DFT results

Formula & Symmetry & System & Method & Shortest Si–Zn separation, defect charge -1 [Å] & Δr(Si) from the lattice site, q = -1 [Å] & Shortest Si–Zn separation, defect charge -2 [Å] & Δr(Si) from the lattice site, q = -2 [Å] \\
\hline
ordered Mg0.25Zn0.75Se & #215 & Si(Se), chemically ordered alloy & DFT-HSE06 & 2.34 & 0.15 & 2.30 & 0.07 \\